Q: What does rVV10 give for a sheet of BSe (two layers, turned 180°, Se over B)?
A: The EA is 3.28 eV.